Calculated properties

According to DFT (LDA), the (100) facet of gallium antimonide (GaSb) (I-4m2) (10.9 Å film) (remark: doubtful: it includes the strain energy of another functional's geometry) has a surface energy of 0.49 J/m2. In the lab, Al (Fm-3m) shows a mean surface energy of 1.14 J/m² (in ultra high vacuum or helium). At the EAM (force field) level, the (10-10) facet of hcp aluminum (9.8 Å film) shows a surface energy of 0.92 J/m2. At the DFT (r2SCAN) level, the (010) surface of Cd3HgZnTe5 (Cm) (6.8 Å film) (remark: doubtful: it includes the strain energy of another functional's geometry) shows a surface energy of 0.26 J/m2. According to DFT (PBEsol), the (11-20) surface of Pb3Cd2SeTe4 (R-3m) (6.6 Å film) has a surface energy of 0.43 J/m2. At the MACE-MPA-0 (machine-learned potential) level, the (11-20) facet of lanthanum yttrium oxide (LaYO3) (P-3m1) (3.8 Å film) shows a surface energy of 0.94 J/m2. According to DFT (PBEsol), the (110) surface of galena (PbS) (Fm-3m) (8.3 Å film) has a surface energy of 0.35 J/m2. According to DFT (PBEsol), the (110) facet of CoCu2 (Fm-3m) (9.8 Å film) (remark: doubtful: it includes the strain energy of another functional's geometry) has a surface energy of 1.74 J/m2. At the DFT (PBEsol) level, the (010) facet of Ga2AlP2As (Imm2) (5.9 Å film) shows a surface energy of 0.90 J/m2.